Computed values

RuCp2 adsorbed on dried amorphous SiO2, with strained, exposed Si and 1.4 free OH per nm² (molecular adsorption, coverage 0.69 nm⁻²) was studied in r2SCAN+rVV10 (remark: this method missed its lab check; one small patch, and a learned potential made the glass; the surface is metastable, as it has a lower form), where its E_ad (negative values indicate attraction to the surface) equals -0.81 eV.
MeSO3H adsorbed on Si(100)-(2×1), with one OH and one H on each dimer, and every OH on the same side of the row (molecular adsorption, coverage 0.85 nm⁻²) was studied in r2SCAN+rVV10 (remark: not checked against measurements; at best metastable, as a reacted form is lower in r2SCAN+rVV10), where its E_ad (negative values indicate attraction to the surface) equals -0.95 eV.